First-principles data

substrate-free ZrO2 film 8 cation layers thick, cut parallel to the (112) plane of the tetragonal P42/nmc crystal, indexed with a = 3.6 Å, b = 3.6 Å, c = 5.2 Å, 1 × (O → NH) per 37 Å² on each surface by r²SCAN+rVV10 (remark: not checked against measurements; it may have no barrier to the lower form; only metastable) => cation interlayer distance d_1,2, counted from the surface and averaged over the two sides of the slab 1.556 Å, cation interlayer distance d_2,3, counted from the surface and averaged over the two sides of the slab 1.956 Å, cation interlayer distance d_3,4, counted from the surface and averaged over the two sides of the slab 1.784 Å, cation interlayer distance d_4,5, counted from the surface and averaged over the two sides of the slab 1.826 Å
a free-standing (100) film of 3 cation layers cut from polar orthorhombic (Pca21) HfO2, polar axis c, bare by r²SCAN+rVV10 (remark: not checked against measurements; it may have no barrier to the lower form; only metastable) => cation interlayer distance d_1,2, counted from the surface and averaged over the two sides of the slab 2.543 Å
substrate-free Hf0.5Zr0.5O2 film 2 cation layers thick, cut parallel to the (101) plane of the tetragonal P42/nmc crystal, indices in the a, b, c = 3.6, 3.6, 5.2 Å setting, Hf/Zr alternating plane by plane, after adsorption of 4 H2O per side per 45 Å² cell by r²SCAN+rVV10 (remark: not checked against measurements) => cation interlayer distance d_1,2, counted from the surface and averaged over the two sides of the slab 3.061 Å
free-standing (100) nanosheet of β-Ga2O3 (C2/m) containing 8 layers of cations, indexing cell: 12.2 × 3.0 × 5.8 Å, adsorbates: none by r²SCAN+rVV10 (remark: not checked against measurements) => cation interlayer distance d_1,2, counted from the surface and averaged over the two sides of the slab 2.967 Å, cation interlayer distance d_2,3, counted from the surface and averaged over the two sides of the slab 2.944 Å, cation interlayer distance d_3,4, counted from the surface and averaged over the two sides of the slab 2.969 Å, cation interlayer distance d_4,5, counted from the surface and averaged over the two sides of the slab 2.960 Å